Relaxed structures from a DFT study of S on N's site at the threading edge (a-type) dislocation in GaN (P63mc)

They can include metastable forms and reference structures, such as a clean host or a free molecule. Learned potentials proposed many of the starting structures, and made any amorphous part.

The defect in the dipole's cell (Ga340N339S, charge +1), relaxed in r2SCAN:
680
Lattice="27.1075 0 -0.0001 1.6682 27.6389 -0.0003 0 0 10.3674" pbc="T T T"
Ga 19.453 0.201 0.004
Ga 22.82 0.212 0
Ga 16.048 0.351 0.003
Ga 26.224 0.371 0.003
Ga 12.657 0.537 0.003
Ga 2.524 0.553 0.002
Ga 5.917 0.706 0.002
Ga 9.273 0.702 0.002
Ga 7.603 3.472 0
Ga 13.756 17.239 0.001
Ga 10.714 17.375 -0.001
Ga 18.433 19.75 0.001
Ga 15.405 19.968 0.007
Ga 2.939 20.06 -0.001
Ga 12.32 20.108 0.002
Ga 6.061 20.158 -0.001
Ga 9.197 20.174 0
Ga 4.366 22.849 -0.001
Ga 14.09 22.799 0.001
Ga 7.612 22.915 0
Ga 10.849 22.897 0.001
Ga 22.833 25.072 0.007
Ga 19.301 25.234 0.005
Ga 26.291 25.27 0.007
Ga 15.911 25.411 0.006
Ga 2.583 25.458 0.003
Ga 5.937 25.597 0.001
Ga 9.251 25.64 0.001
Ga 12.562 25.573 0.002
Ga 21.258 19.167 0.112
N 18.031 8.441 1.945
N 21.159 8.382 1.945
N 24.296 8.413 1.944
N 27.408 8.539 1.942
N 14.938 8.585 1.943
N 3.333 8.759 1.934
N 11.924 8.803 1.933
N 6.154 9.166 1.887
N 9.11 9.194 1.883
N 19.639 11.189 1.937
N 22.705 11.165 1.935
N 16.604 11.329 1.938
N 25.757 11.265 1.935
N 1.65 11.484 1.934
N 13.615 11.546 1.936
N 4.581 11.794 1.919
N 10.684 11.83 1.919
N 7.629 11.933 1.914
N 21.179 13.928 1.926
N 24.21 13.98 1.927
N 18.166 14.061 1.933
N 27.191 14.212 1.932
N 15.192 14.299 1.938
N 3.051 14.482 1.93
N 12.219 14.53 1.933
N 6.092 14.64 1.928
N 9.174 14.655 1.929
N 22.697 16.662 1.911
N 19.698 16.752 1.922
N 25.644 16.921 1.926
N 16.756 17.043 1.938
N 1.507 17.196 1.935
N 13.767 17.261 1.941
N 4.548 17.361 1.936
N 7.634 17.425 1.937
N 10.721 17.391 1.939
N 21.238 19.421 1.895
N 24.051 19.595 1.903
N 18.384 19.754 1.934
N 26.987 19.902 1.937
N 15.394 19.985 1.948
N 2.943 20.069 1.941
N 12.318 20.118 1.946
N 6.061 20.161 1.944
N 9.197 20.178 1.945
N 24.94 22.502 1.948
N 19.452 0.168 1.974
N 22.819 0.188 1.969
N 16.055 0.312 1.967
N 26.22 0.334 1.966
N 2.521 0.518 1.965
N 12.665 0.501 1.967
N 5.917 0.682 1.97
N 9.276 0.679 1.971
N 17.818 2.929 1.963
N 21.135 2.883 1.962
N 24.461 2.932 1.962
N 0.727 3.07 1.962
N 14.459 3.074 1.963
N 4.144 3.264 1.967
N 11.058 3.273 1.967
N 7.603 3.461 1.981
N 19.518 5.629 1.955
N 22.773 5.622 1.955
N 16.253 5.715 1.957
N 26.05 5.696 1.956
N 2.27 5.852 1.96
N 12.94 5.881 1.96
N 5.688 6.124 1.972
N 9.531 6.156 1.97
S 21.023 22.194 2.026
N 17.356 22.609 1.96
N 28.224 22.702 1.951
N 4.37 22.838 1.953
N 14.086 22.791 1.957
N 7.613 22.905 1.954
N 10.848 22.889 1.956
N 22.823 25.072 1.985
N 19.332 25.189 1.974
N 26.286 25.238 1.971
N 2.582 25.429 1.962
N 15.926 25.376 1.969
N 5.936 25.574 1.962
N 9.253 25.621 1.963
N 12.568 25.551 1.965
Ga 19.468 2.032 2.594
Ga 22.808 2.042 2.593
Ga 16.104 2.162 2.593
Ga 26.179 2.173 2.594
Ga 12.716 2.347 2.595
Ga 2.475 2.355 2.596
Ga 5.902 2.539 2.599
Ga 9.3 2.54 2.598
Ga 21.143 4.73 2.591
Ga 17.865 4.777 2.59
Ga 24.428 4.775 2.59
Ga 0.643 4.904 2.591
Ga 14.555 4.914 2.59
Ga 4.034 5.098 2.597
Ga 11.173 5.114 2.594
Ga 7.597 5.325 2.633
Ga 19.576 7.471 2.591
Ga 22.738 7.463 2.59
Ga 25.895 7.533 2.591
Ga 16.434 7.555 2.591
Ga 1.906 7.673 2.592
Ga 13.336 7.704 2.591
Ga 4.929 7.886 2.592
Ga 10.333 7.914 2.59
Ga 21.166 10.214 2.589
Ga 24.26 10.246 2.589
Ga 18.081 10.276 2.59
Ga 15.038 10.425 2.59
Ga 27.325 10.374 2.589
Ga 3.222 10.597 2.585
Ga 12.047 10.641 2.585
Ga 6.138 10.957 2.584
Ga 9.134 10.979 2.583
Ga 19.64 13.01 2.587
Ga 22.709 12.984 2.585
Ga 25.764 13.09 2.586
Ga 16.612 13.161 2.589
Ga 1.649 13.321 2.584
Ga 13.632 13.386 2.586
Ga 4.612 13.604 2.586
Ga 10.664 13.638 2.587
Ga 7.636 13.729 2.586
Ga 21.178 15.733 2.579
Ga 24.236 15.787 2.582
Ga 18.153 15.878 2.587
Ga 27.21 16.041 2.584
Ga 15.192 16.135 2.589
Ga 3.074 16.306 2.587
Ga 12.206 16.353 2.59
Ga 6.106 16.455 2.588
Ga 9.168 16.47 2.589
Ga 22.67 18.46 2.569
Ga 19.752 18.567 2.578
Ga 25.615 18.734 2.584
Ga 16.811 18.868 2.595
Ga 1.466 19.026 2.589
Ga 13.81 19.091 2.594
Ga 4.527 19.186 2.589
Ga 7.632 19.249 2.589
Ga 10.739 19.216 2.591
Ga 18.771 21.484 2.641
Ga 26.689 21.71 2.589
Ga 15.634 21.803 2.588
Ga 2.789 21.891 2.587
Ga 12.43 21.946 2.59
Ga 6.009 21.99 2.588
Ga 9.222 22.008 2.589
Ga 24.636 24.314 2.607
Ga 17.558 24.445 2.6
Ga 21.048 24.406 2.633
Ga 28.05 24.521 2.593
Ga 14.194 24.624 2.593
Ga 4.296 24.668 2.59
Ga 7.603 24.74 2.591
Ga 10.889 24.725 2.592
Ga 22.821 26.954 2.597
Ga 19.379 27.057 2.59
Ga 26.228 27.078 2.596
Ga 15.981 27.222 2.595
Ga 2.528 27.26 2.594
Ga 5.917 27.416 2.593
Ga 12.6 27.398 2.594
Ga 9.261 27.467 2.594
Ga 7.64 8.449 2.714
Ga 23.686 21.272 2.699
N 21.144 4.74 4.548
N 17.869 4.789 4.548
N 24.424 4.788 4.548
N 0.636 4.926 4.549
N 14.562 4.932 4.549
N 19.579 7.471 4.537
N 22.736 7.464 4.537
N 25.887 7.531 4.535
N 16.443 7.55 4.535
N 1.889 7.665 4.53
N 13.359 7.691 4.53
N 4.897 7.861 4.52
N 10.373 7.885 4.518
N 7.645 8.152 4.507
N 21.165 10.208 4.531
N 24.263 10.238 4.53
N 18.077 10.265 4.531
N 15.035 10.408 4.53
N 27.332 10.358 4.528
N 3.233 10.577 4.524
N 12.042 10.622 4.524
N 6.155 10.912 4.502
N 9.122 10.938 4.5
N 19.632 12.999 4.524
N 22.712 12.975 4.523
N 16.601 13.147 4.528
N 25.778 13.074 4.523
N 1.669 13.299 4.524
N 13.62 13.367 4.528
N 4.631 13.58 4.518
N 10.652 13.615 4.519
N 7.639 13.708 4.514
N 21.173 15.719 4.51
N 24.252 15.77 4.512
N 18.144 15.872 4.523
N 27.226 16.021 4.522
N 15.189 16.123 4.532
N 3.089 16.287 4.526
N 12.199 16.337 4.53
N 6.114 16.441 4.525
N 9.166 16.456 4.526
N 22.705 18.42 4.481
N 19.733 18.563 4.501
N 25.611 18.721 4.514
N 16.84 18.878 4.536
N 1.465 19.012 4.532
N 13.82 19.081 4.539
N 4.529 19.178 4.534
N 7.634 19.243 4.535
N 10.742 19.209 4.537
N 26.653 21.717 4.549
N 15.663 21.809 4.549
N 2.779 21.898 4.545
N 12.441 21.949 4.548
N 6.008 21.996 4.545
N 9.226 22.013 4.546
N 19.468 2.044 4.558
N 22.803 2.053 4.557
N 16.106 2.186 4.555
N 26.177 2.201 4.555
N 2.474 2.387 4.558
N 12.717 2.375 4.559
N 5.904 2.562 4.567
N 9.3 2.559 4.568
N 4.03 5.124 4.558
N 11.179 5.137 4.558
N 7.602 5.333 4.591
N 23.498 21.331 4.551
N 18.901 21.583 4.571
N 20.99 24.28 4.588
N 24.612 24.332 4.572
N 17.556 24.464 4.564
N 28.038 24.544 4.557
N 14.199 24.639 4.558
N 4.292 24.689 4.553
N 10.892 24.739 4.554
N 7.604 24.756 4.552
N 22.797 26.932 4.571
N 19.381 27.075 4.556
N 26.22 27.105 4.561
N 2.526 27.292 4.557
N 15.983 27.25 4.559
N 5.918 27.441 4.558
N 12.601 27.42 4.56
N 9.262 27.487 4.559
Ga 19.451 0.201 5.189
Ga 22.819 0.21 5.189
Ga 16.044 0.358 5.19
Ga 26.224 0.371 5.187
Ga 12.655 0.539 5.187
Ga 2.524 0.553 5.186
Ga 5.916 0.706 5.185
Ga 9.272 0.703 5.186
Ga 21.137 2.907 5.183
Ga 17.817 2.957 5.183
Ga 24.463 2.957 5.183
Ga 0.729 3.103 5.183
Ga 14.455 3.109 5.182
Ga 4.145 3.3 5.182
Ga 11.053 3.31 5.181
Ga 7.602 3.473 5.184
Ga 19.521 5.642 5.179
Ga 22.773 5.635 5.179
Ga 16.257 5.728 5.177
Ga 26.047 5.71 5.177
Ga 2.264 5.867 5.173
Ga 12.945 5.895 5.171
Ga 5.689 6.152 5.169
Ga 9.524 6.188 5.166
Ga 18.032 8.435 5.18
Ga 21.16 8.379 5.18
Ga 24.296 8.409 5.179
Ga 27.405 8.528 5.18
Ga 14.943 8.571 5.18
Ga 3.327 8.74 5.179
Ga 11.933 8.782 5.177
Ga 6.189 9.109 5.158
Ga 9.083 9.139 5.155
Ga 19.635 11.176 5.181
Ga 22.708 11.154 5.18
Ga 25.767 11.249 5.179
Ga 16.596 11.312 5.181
Ga 1.663 11.462 5.177
Ga 13.605 11.523 5.178
Ga 4.604 11.765 5.172
Ga 10.665 11.801 5.173
Ga 7.632 11.908 5.17
Ga 21.178 13.912 5.179
Ga 18.157 14.044 5.182
Ga 24.223 13.961 5.179
Ga 27.212 14.188 5.176
Ga 15.177 14.275 5.18
Ga 3.073 14.457 5.177
Ga 12.202 14.506 5.179
Ga 6.102 14.622 5.177
Ga 9.168 14.637 5.177
Ga 22.706 16.632 5.175
Ga 19.7 16.731 5.182
Ga 25.661 16.902 5.175
Ga 16.749 17.026 5.186
Ga 1.523 17.173 5.179
Ga 13.756 17.238 5.185
Ga 4.558 17.346 5.18
Ga 7.635 17.413 5.181
Ga 10.714 17.375 5.183
Ga 24.039 19.602 5.163
Ga 18.419 19.745 5.212
Ga 26.98 19.883 5.179
Ga 15.4 19.968 5.193
Ga 2.942 20.06 5.183
Ga 12.318 20.108 5.187
Ga 6.061 20.158 5.183
Ga 9.197 20.174 5.184
Ga 24.896 22.483 5.174
Ga 17.313 22.639 5.211
Ga 28.214 22.709 5.179
Ga 4.368 22.85 5.182
Ga 14.08 22.8 5.189
Ga 7.612 22.915 5.183
Ga 10.846 22.897 5.185
Ga 22.831 25.066 5.21
Ga 19.278 25.262 5.209
Ga 26.291 25.27 5.193
Ga 15.902 25.418 5.192
Ga 2.584 25.459 5.187
Ga 5.937 25.597 5.185
Ga 9.25 25.64 5.185
Ga 12.559 25.575 5.187
Ga 21.27 19.237 5.314
Ga 20.458 22.558 5.31
N 2.52 0.517 7.149
N 17.818 2.93 7.147
N 21.134 2.882 7.146
N 24.457 2.926 7.146
N 0.726 3.069 7.146
N 14.457 3.079 7.147
N 19.519 5.63 7.139
N 22.773 5.622 7.139
N 16.253 5.717 7.141
N 26.048 5.694 7.14
N 2.269 5.851 7.144
N 12.94 5.883 7.144
N 18.031 8.443 7.129
N 21.159 8.383 7.129
N 24.295 8.414 7.128
N 27.407 8.538 7.126
N 14.939 8.587 7.127
N 3.332 8.759 7.118
N 11.924 8.805 7.116
N 6.154 9.165 7.07
N 9.11 9.195 7.067
N 19.64 11.192 7.121
N 22.704 11.167 7.119
N 16.606 11.334 7.122
N 25.757 11.266 7.119
N 1.65 11.483 7.118
N 13.616 11.549 7.12
N 4.581 11.794 7.103
N 10.684 11.831 7.102
N 7.63 11.933 7.097
N 21.179 13.935 7.11
N 24.209 13.983 7.11
N 18.171 14.073 7.117
N 27.193 14.209 7.115
N 15.195 14.305 7.122
N 3.051 14.481 7.114
N 12.22 14.531 7.117
N 6.092 14.64 7.112
N 9.174 14.655 7.113
N 22.694 16.672 7.092
N 19.711 16.783 7.105
N 25.649 16.914 7.11
N 16.763 17.06 7.125
N 1.508 17.194 7.119
N 13.769 17.262 7.125
N 4.549 17.361 7.12
N 7.634 17.424 7.121
N 10.722 17.39 7.123
N 21.265 19.526 7.109
N 24.073 19.571 7.083
N 18.398 19.799 7.128
N 26.992 19.899 7.12
N 15.395 19.989 7.132
N 2.946 20.069 7.125
N 12.319 20.118 7.131
N 6.062 20.161 7.127
N 9.198 20.178 7.129
N 20.533 22.482 7.15
N 24.946 22.494 7.134
N 28.226 22.701 7.135
N 4.371 22.838 7.137
N 14.08 22.79 7.144
N 7.613 22.905 7.138
N 10.846 22.889 7.14
N 2.581 25.428 7.146
N 5.935 25.574 7.146
N 9.251 25.621 7.147
N 12.564 25.553 7.149
N 19.447 0.167 7.156
N 22.805 0.17 7.156
N 16.049 0.325 7.153
N 26.216 0.331 7.15
N 12.661 0.506 7.151
N 5.916 0.683 7.154
N 9.275 0.68 7.155
N 4.143 3.264 7.151
N 11.056 3.276 7.151
N 7.603 3.461 7.165
N 5.687 6.124 7.155
N 9.53 6.157 7.154
N 17.321 22.62 7.155
N 22.793 25.017 7.172
N 19.288 25.229 7.162
N 26.28 25.231 7.156
N 15.911 25.387 7.153
Ga 22.666 18.469 7.742
Ga 19.77 18.613 7.746
Ga 18.911 21.59 7.723
Ga 20.973 24.251 7.731
Ga 19.469 2.029 7.776
Ga 22.802 2.031 7.776
Ga 16.102 2.167 7.777
Ga 26.177 2.17 7.777
Ga 2.474 2.354 7.78
Ga 12.714 2.35 7.779
Ga 5.901 2.539 7.782
Ga 9.299 2.541 7.782
Ga 21.144 4.729 7.774
Ga 17.866 4.778 7.774
Ga 24.426 4.771 7.774
Ga 0.642 4.903 7.775
Ga 14.554 4.917 7.774
Ga 4.034 5.098 7.78
Ga 11.172 5.115 7.778
Ga 7.596 5.326 7.817
Ga 19.577 7.472 7.774
Ga 22.738 7.463 7.774
Ga 25.894 7.532 7.774
Ga 16.434 7.557 7.775
Ga 1.906 7.673 7.775
Ga 13.337 7.706 7.775
Ga 4.929 7.886 7.776
Ga 10.334 7.915 7.773
Ga 21.166 10.216 7.773
Ga 24.26 10.247 7.773
Ga 18.082 10.278 7.774
Ga 15.04 10.428 7.773
Ga 27.325 10.374 7.772
Ga 3.222 10.596 7.769
Ga 12.049 10.643 7.769
Ga 6.138 10.957 7.768
Ga 9.134 10.98 7.767
Ga 19.641 13.015 7.77
Ga 22.708 12.987 7.769
Ga 25.762 13.091 7.769
Ga 16.617 13.168 7.771
Ga 1.65 13.319 7.768
Ga 13.634 13.389 7.77
Ga 4.612 13.604 7.77
Ga 10.665 13.638 7.771
Ga 7.636 13.729 7.77
Ga 21.177 15.741 7.763
Ga 24.233 15.792 7.764
Ga 18.164 15.897 7.766
Ga 27.213 16.037 7.768
Ga 15.2 16.143 7.772
Ga 3.075 16.305 7.771
Ga 12.209 16.354 7.774
Ga 6.107 16.455 7.772
Ga 9.169 16.47 7.773
Ga 25.629 18.722 7.773
Ga 16.832 18.897 7.778
Ga 1.47 19.025 7.772
Ga 13.815 19.093 7.776
Ga 4.529 19.186 7.772
Ga 7.633 19.249 7.773
Ga 10.74 19.216 7.774
Ga 26.696 21.707 7.773
Ga 15.645 21.808 7.774
Ga 2.791 21.891 7.771
Ga 12.43 21.946 7.774
Ga 6.01 21.989 7.772
Ga 9.222 22.008 7.773
Ga 24.621 24.303 7.786
Ga 17.547 24.451 7.773
Ga 28.047 24.52 7.776
Ga 14.191 24.625 7.776
Ga 4.295 24.668 7.774
Ga 7.602 24.74 7.775
Ga 10.888 24.725 7.775
Ga 22.794 26.914 7.777
Ga 19.375 27.061 7.78
Ga 26.221 27.072 7.779
Ga 15.978 27.228 7.778
Ga 2.527 27.259 7.778
Ga 5.916 27.415 7.777
Ga 12.599 27.399 7.777
Ga 9.26 27.468 7.777
Ga 7.64 8.448 7.898
Ga 23.717 21.241 7.867
N 19.468 2.043 9.741
N 22.803 2.053 9.739
N 16.108 2.181 9.74
N 26.177 2.201 9.738
N 2.474 2.387 9.742
N 12.718 2.373 9.743
N 21.144 4.74 9.732
N 17.869 4.788 9.732
N 24.424 4.788 9.731
N 0.636 4.926 9.732
N 14.563 4.93 9.733
N 4.03 5.124 9.742
N 11.18 5.136 9.742
N 16.443 7.55 9.719
N 19.579 7.47 9.721
N 22.736 7.464 9.721
N 25.887 7.531 9.718
N 1.889 7.665 9.713
N 13.359 7.69 9.713
N 4.897 7.861 9.704
N 10.373 7.885 9.701
N 7.645 8.152 9.691
N 21.165 10.207 9.714
N 24.264 10.237 9.713
N 18.077 10.265 9.715
N 15.034 10.407 9.714
N 27.333 10.358 9.712
N 3.233 10.577 9.708
N 12.042 10.622 9.708
N 6.155 10.912 9.685
N 9.122 10.938 9.683
N 19.631 12.998 9.708
N 22.713 12.973 9.706
N 16.599 13.144 9.71
N 25.779 13.073 9.706
N 1.668 13.3 9.709
N 13.619 13.367 9.712
N 4.63 13.58 9.701
N 10.652 13.615 9.702
N 7.639 13.708 9.697
N 21.173 15.716 9.695
N 24.255 15.766 9.694
N 18.138 15.864 9.702
N 27.223 16.025 9.707
N 15.189 16.124 9.715
N 3.088 16.288 9.709
N 12.199 16.337 9.713
N 6.113 16.441 9.709
N 9.166 16.456 9.71
N 22.715 18.404 9.652
N 19.718 18.539 9.667
N 25.598 18.732 9.704
N 16.844 18.882 9.721
N 1.46 19.014 9.716
N 13.823 19.082 9.723
N 4.527 19.179 9.718
N 7.634 19.244 9.719
N 10.743 19.209 9.721
N 23.452 21.348 9.711
N 18.945 21.576 9.715
N 26.637 21.717 9.733
N 15.68 21.808 9.742
N 2.774 21.898 9.73
N 12.446 21.949 9.733
N 6.006 21.996 9.729
N 9.227 22.013 9.73
N 21.011 24.267 9.717
N 28.036 24.543 9.74
N 14.203 24.638 9.742
N 4.291 24.688 9.737
N 10.894 24.739 9.738
N 7.604 24.756 9.736
N 26.22 27.104 9.743
N 15.986 27.246 9.744
N 2.525 27.291 9.74
N 5.918 27.441 9.742
N 12.602 27.418 9.744
N 9.263 27.487 9.743
N 5.904 2.561 9.751
N 9.3 2.559 9.751
N 7.602 5.333 9.775
N 24.609 24.334 9.755
N 17.567 24.46 9.75
N 22.795 26.933 9.75
N 19.389 27.063 9.75
Ga 20.595 22.475 10.173
Ga 9.524 6.188 10.35
Ga 6.189 9.109 10.342
Ga 9.083 9.138 10.339
Ga 21.137 2.906 10.366
Ga 17.817 2.956 10.366
Ga 24.463 2.958 10.365
Ga 0.729 3.103 10.366
Ga 14.457 3.106 10.365
Ga 4.145 3.3 10.366
Ga 11.054 3.309 10.365
Ga 19.52 5.641 10.363
Ga 22.773 5.635 10.362
Ga 16.257 5.727 10.36
Ga 26.047 5.71 10.36
Ga 2.264 5.867 10.357
Ga 12.946 5.893 10.354
Ga 5.689 6.152 10.353
Ga 18.032 8.434 10.364
Ga 21.16 8.379 10.363
Ga 24.296 8.409 10.363
Ga 27.405 8.528 10.363
Ga 14.943 8.571 10.363
Ga 3.327 8.74 10.362
Ga 11.933 8.781 10.361
Ga 19.635 11.175 10.364
Ga 22.708 11.152 10.363
Ga 25.768 11.249 10.363
Ga 16.595 11.31 10.364
Ga 1.663 11.463 10.36
Ga 13.605 11.523 10.361
Ga 4.604 11.765 10.356
Ga 10.665 11.801 10.356
Ga 7.632 11.908 10.354
Ga 21.178 13.908 10.362
Ga 18.154 14.039 10.364
Ga 24.225 13.958 10.363
Ga 27.211 14.19 10.36
Ga 15.177 14.275 10.362
Ga 3.073 14.458 10.361
Ga 12.201 14.506 10.363
Ga 6.102 14.622 10.36
Ga 9.168 14.637 10.361
Ga 22.71 16.621 10.362
Ga 19.691 16.716 10.364
Ga 25.656 16.906 10.359
Ga 16.75 17.026 10.365
Ga 1.522 17.174 10.363
Ga 4.557 17.346 10.364
Ga 7.635 17.413 10.364
Ga 24.016 19.61 10.35
Ga 26.975 19.885 10.365
Ga 24.879 22.488 10.358
Ga 17.354 22.628 10.364
Ga 28.207 22.708 10.364
